Computed values

compound	symmetry	theory	remark	ΔH_mix from the Im-3m end members V and Ta [meV/atom]
TaV	Pm-3m	LAK	doubtful: it includes the strain energy of another functional's geometry	19.57